At the HSE06 level, a Ta dopant on a Hf site paired with a Sr dopant on a Hf site in HZO in Pc (ordered phase of the alloy, minimum-energy defect configuration at each q) (remark: the spin is unsure; the pair may not be bound; not checked against measurements) shows a change in defect formation energy at -1.5% volumetric strain under hydrostatic deformation, charge state -3, Fermi level at the VBM of 316 meV, a change in defect formation energy at +1.5% volumetric strain under hydrostatic deformation, charge state -3, Fermi level at the VBM of -310 meV, an E_form(ε_biax = -2%) − E_form(ε_biax = 0), (001) plane, q = -3, EF = EV of 294 meV, an E_form(ε_biax = +2%) − E_form(ε_biax = 0), (001) plane, q = -3, EF = EV of -419 meV, a ΔEf (q = -3, EF = E_VBM) at -1% strain under uniaxial stress along [100] of 4 meV and a ΔEf (q = -3, EF = E_VBM) at +1% strain under uniaxial stress along [100] of -22 meV.

At the r2SCAN level, a Ga dangling bond (backed by two As and one O) with added NH2 near the interface of Al2O3 on Ga-terminated GaAs(001) (0.7 Å into the GaAs from interface 1, its upper cation-terminated (001) face against Al₂O₃) (remark: one site in one model; shallow levels aren't counted; a lower structure may be missing; the passivant also bonds to other atoms) shows a stable charge from the valence band maximum to the conduction band minimum of GaAs of 0.00 e.

According to ωB97X-D3(BJ), the transition state for the gas-phase protolysis reaction SnCl₃F + HF → SnCl₂F₂ + HCl (on the singlet potential energy surface) has a breaking tin–chlorine bond distance of 2.61 Å, a Sn–Cl Mayer BO (bond being broken) of 0.56, a breaking hydrogen–fluorine bond distance of 1.22 Å, a H–F Mayer BO (bond being broken) of 0.36, a d(Sn–F) of the forming bond of 2.05 Å and a Mayer bond order of the forming Sn-F bond of 0.52.

According to r2SCAN, Ga at the Si site near the Si₃N₄-on-GaN polar-face interfaces (1.7 Å inside the a-Si₃N₄ layer, measured from interface 1 with the Ga-face (0001) of GaN, site bonded to 4 N atoms) (remark: one site in one model; one charge is only metastable; the glass itself may hold the carrier; involves a charge at which the stack's own anions bond to each other; the same calculation in HSE06 missed its lab check) has a thermodynamic charge-state transition energy (+1/0) from the valence band top of GaN of -0.38 eV.

According to optB88-vdW//rev-vdW-DF2, the reaction RhCl(CO)2* → RhCl(CO)* + CO* on Si-terminated MnP-type RhSi(011) (axes b < a < c) precovered with 20.2 Rh per nm² (A = 1.58 nm²) (remark: the same calculation in rev-vdW-DF2 missed its lab check on clean surfaces' barriers; the surface itself rearranges) has a TS energy vs. gas-phase reactant of -4.71 eV.

At the RPBE//rev-vdW-DF2 level, the reaction Rh(CH2CHCHCH2)(Cp)* → Rh(CH2CHCCH2)(Cp)* + H* on Rh(111) precovered with 10.2 O per nm² (A = 1.57 nm²) (remark: an adsorbate's ring lies on the surface, and has nearly left its metal; the reactant is unbound in this method, so this means little) shows an intrinsic activation energy of the surface step, from the adsorbed reactant of 0.02 eV.

According to r2SCAN, Pt interstitial in a-WSi₂ (relaxed from the largest voids, site-averaged) (remark: a learned potential made the glass) has an atoms-in-molecules (AIM) charge on Pt at the saddle of the easiest diffusion jump of -1.49 e, an atoms-in-molecules (AIM) volume of Pt at the saddle of the easiest diffusion jump of 20.7 Å³, a local moment on the Pt atom at the top of the lowest migration barrier of 0 μB and a d_min(Pt–X), X = any atom, at the lowest-energy-barrier saddle point of 2.34 Å.

At the r2SCAN level, a Nb dopant on a Hf site paired with an In dopant on a Hf site in monoclinic hafnium oxide in P2₁/c (lowest-energy configuration for each charge state) (remark: the supercell may bias an open shell's anisotropy; not checked against measurements) shows an algebraically smallest eigenvalue of Pij, the elastic dipole tensor, in the -1 charge state with EF at the valence-band edge (positive if the crystal expands) of 0.7 eV, an elastic dipole tensor, middle principal component, q = -1, EF at VBM, positive if the defect expands the lattice of 3.2 eV and a highest elastic dipole principal value for the defect with charge -1, Fermi level at the top of the valence band (expansion positive) of 6.0 eV.

At the RPBE ΔSCF on r2SCAN+rVV10 geometries level, a C atom (in C7H9; bonded to 2 H and 2 C) of the adsorbed product of the step Ru(EtCp)2 → Ru(EtCp)* + EtCp* on bare Ir(111) (coverage 0.98 per nm²) (remark: its lab check passed, but had no case like this; the product may have lower forms) shows a C 1s binding energy (referenced to the Fermi level, calibrated to one measured line) of 284.66 eV.

At the r2SCAN level, H in an interstitial position paired with a vacant O site in rutile germanium dioxide in P4₂/mnm (charge +1, C2v symmetry, local vibrational mode: the highest of 3) (remark: the H fills the vacancy) shows a deuterium isotopic shift Δν in the harmonic approximation (D substituted for the defect H) of -346.7 cm⁻¹ and a H/D wavenumber ratio in the harmonic approximation on deuteration of the defect of 1.363.

According to LDA, wurtzite Al₀.₆₇Sc₀.₃₃N with 16.7% Y on the cation sublattice (+1% biaxially strained (0001) film, disorder represented by a single Al₂₄Sc₁₆Y₈N₄₈ SQS, concerted polarization flip through the flat-layered hexagonal structure) (remark: the same calculation in r2SCAN+rVV10 missed its lab check; real films switch at far lower fields) has an Ec,int from the path's maximum slope, forward direction of 11.0 MV/cm and an intrinsic coercive field from max. dE/dP along the path, backward switching of 11.2 MV/cm.

At the CCSD(T)//ωB97X-D3(BJ) level, gaseous 4-MeOC6H4NH2 (name: 4-methoxyaniline) shows an ionisation energy (vertical) of 7.50 eV and a first adiabatic ionization energy of 7.11 eV.

According to HSE06-D3(BJ)//r2SCAN+rVV10 with a ωB97M-V cluster correction, the etch step (*N)2(*NH)Si(OH) + HF(g) + NH3(g) → (*N)2SiF(OH)···*NH2 + NH3(g) (HF adding across the Si-N back bond (to *NH), with NH3 as the proton's relay) on β-Si₃N₄(0001) with surface group densities of 6.0 nm⁻² for OH and 6.0 nm⁻² for NH (in-plane cell area of 1.50 nm²) (remark: r2SCAN+rVV10 missed its lab check on barriers; a higher saddle may lie on the way; a lower path may exist; the saddle covers only a later part of the step; the surface is metastable, as it has a lower form) has a ΔE‡ measured from the separated reactants of 0.18 eV.

At the r2SCAN+rVV10 level, the band of the antisymmetric deformation of CH3 bonded to Si (mixed with the umbrella of CH3 bonded to N; 6 modes per cell) at the reacting site after the step SiMe3(NMe2) → SiMe3* + NMe2* on clean p(2×2)-reconstructed Ge(100) surface with asymmetric dimers (simulation cell of 1.3 nm²) (remark: not checked against measurements; the product may have lower forms) shows an IIR per cell (E ⊥ surface) of 4.6 km/mol.

According to r2SCAN+rVV10, a loss peak (mostly the symmetric C-H stretch of CH3 bonded to Ga) in the infrared difference spectrum (after less before, reacting groups only, field normal to the surface, 20 cm-1 line width) of the step O-GaMe2* + H2O → O-GaMe(OH)* + CH4 (earlier: GaMe3 binds at O-H and loses Me as CH4) on amorphous InGaZnO₄ with 6.9 OH/nm² (simulation cell of 1.2 nm²) (remark: such values missed their lab check in r2SCAN+rVV10; one small patch, and a learned potential made the glass; the product may have lower forms) has a band position (harmonic approximation) of 3013 cm⁻¹.

According to RPBE//rev-vdW-DF2, the reaction Al(N(CH3)2)(hfac)* → Al(N(CH3)2)* + hfac* on Al/Cu-terminated θ-CuAl2(101) (hfac: hexafluoroacetylacetonate) (remark: the surface itself rearranges; a much lower path may exist; DFT didn't follow the whole path; the top lies below the separated reactants or products) has an intrinsic activation energy of the surface step, from the adsorbed reactant of 1.42 eV.

According to TASK, a Si vacancy near the interface of SiO2 on Si(001) (model 3) (0.5 Å into the Si from interface 1, at a site bonded to 4 Si) (remark: one site in one model; shallow levels aren't counted; includes a wider rearrangement of the stack) has a Fermi-level-independent charge state within the band gap of Si of 0.00 e.

According to r2SCAN+rVV10 + harmonic transition-state theory on rescaled r2SCAN geometries and vibrations, interstitial N diffusion in cubic trinickel aluminide in Pm3̄m (remark: not checked against measurements; run without spin, though r2SCAN would give the crystal moments) has a log10 of the diffusion coefficient in m²/s at 100 °C of -36.9, a log10 of the diffusion coefficient in m²/s at 400 °C of -22.7, a log10 of the diffusion coefficient in m²/s at 800 °C of -16.2, an activation energy for diffusion from the Arrhenius slope at 400 °C of 2.36 eV and a base-10 logarithm of the Arrhenius prefactor for diffusion in m²/s at 400 °C of -5.1.

At the r2SCAN+rVV10 on rescaled rev-vdW-DF2 geometries level, inward migration of oxygen at the Si/Ti-terminated (0001) surface of Ti₅Si₃ (O areal density 2.1 nm⁻², from the energetically preferred site in the top 2.15 Å to that 2.15–4.3 Å below the surface) (remark: not checked against measurements; the slab may have a lower magnetic state) shows an energy barrier for the entire pathway, neglecting zero-point vibrational energy of 2.78 eV.

At the r2SCAN level, Zn on Si's site next to interstitial Cr in diamond cubic Si in Fd-3m (net spin 4 μB at charge 0 and 5 μB at charge -1) (remark: from an extrapolated curve; such barriers missed their lab check, and real ones can be far lower) shows a hole capture barrier Eb (classical, CCD, initial charge state q = -1) of 1.51 eV.

According to LAK with a full core hole on r2SCAN geometries, the mean spectrum of 8 random O atoms in a-InGaZnO (In:Ga:Zn = 5:1:3) (defect-free quenched configuration #6, spectral broadening 1 eV, measured ZnO peak used as the energy calibration standard) (remark: not checked against measurements; a learned potential made the glass) has an O K-edge σ_abs at peak 1 of 2 of 0.87 Mb and an absolute height of the 2nd of 2 peaks in the oxygen K-edge absorption spectrum of 0.75 Mb.

According to DD-PBE0 on HSE06 geometries, La on Zr's site next to Ti on Zr's site in monoclinic ZrO2 in P21/c (charge -2, spin 1/2, about C1 symmetry, nucleus: La with 7 O at 2.27 to 2.48 Å, part of the defect, 3.8 Å from the atom with the most spin) (remark: hardly checked against measurements for such a metal; the isotropic part lacks core polarization) has an A_iso(¹³⁹La) of 5.75 MHz and a ¹³⁹La dipolar hyperfine term A_dip (A∥ = A_iso + 2A_dip) of 0.54 MHz.

According to HSE06, Sb on Cd's site in zinc-blende CdTe in F-43m (with the pure elements as reservoirs) (remark: not checked against measurements) has a formation energy for EF in the middle of the band gap of 2.10 eV, a preferred defect charge q with the electron chemical potential at mid-gap of 1 e, a defect formation energy at the valence band maximum (q = +2) of 1.26 eV, a defect formation energy at the valence band maximum (q = +1) of 1.31 eV and a defect formation energy at the valence band maximum (q = 0) of 2.67 eV.

According to r2SCAN+rVV10, an α-In₂Se₃-type monolayer of In₂SSe₂ (Se-In-S-In-Se from the bottom) (in a form that is polar, but stacked as AbBaC, on its own relaxed lattice) (remark: not checked against measurements) has an energy difference ΔE with respect to the polar phase of 8.05 meV per 5-atom cell.